DFT results

With PET-MAD-S 1.6 (machine-learned potential), we obtain for ordered In0.4Ga0.6As0.2Sb0.8 [#160] an elastic Debye temperature θD of 232.6 K.
Calculations on Nb6Mo6Pb2SiGe [R3] with MACE-MPA-0 (machine-learned potential) yield an elastic Debye temperature θD of 365.6 K.
With PET-OMat-S (machine-learned potential), we obtain for Re6Fe6Al3Ga [Fmm2] an elastic Debye temperature θD of 336.6 K.
Calculations on Cu2ZnPbS4 [Pmn21] with PET-OMAD-S (machine-learned potential) yield an elastic Debye temperature θD of 249.0 K.